Calculated properties

monoclinic Rb4PdPtC4 in C2/m, no. 12 | PBEsol | shortest Rb nearest-neighbour distance: 3.116 Å | longest Rb–neighbour distance in the first coordination sphere: 3.859 Å